Simulation summary

hybrid DFT (HSE06) run on TiPtSi [F-43m], under an applied pressure of 3 GPa finished: theoretical band gap = 1.64 eV
DFT (r2SCAN) run on Co10TiAl [Imm2] (remark: doubtful) finished: formation energy = -0.06 eV/atom